compound, system, method, remark, lower limit of log10 of the uptake rate on Cu(111) over that on hydroxylated SiC (150 °C), lower limit of log10 of the uptake rate on Cu(111) over that on hydroxylated SiC (250 °C), lower limit of log10 of the uptake rate on Cu(111) over that on hydroxylated SiC (350 °C), upper limit of log10 of the uptake rate on Cu(111) over that on hydroxylated SiC (150 °C), upper limit of log10 of the uptake rate on Cu(111) over that on hydroxylated SiC (250 °C), upper limit of log10 of the uptake rate on Cu(111) over that on hydroxylated SiC (350 °C)
"bare Cu(111) versus 4H-SiC(0001), with one OH on each top Si atom", "initial uptake of HfCl4 with no inhibitor, precursor at 10 Pa", transition-state theory on r2SCAN+rVV10 (no better than guessing on published processes), "this method missed its lab check on sticking probabilities; first steps on ideal surfaces, not a film's selectivity; the limits are for a further step that takes 1 s or no time; this approach missed its lab check on selectivity", -3.0, -5.5, -7.2, 0.0, 0.0, 0.0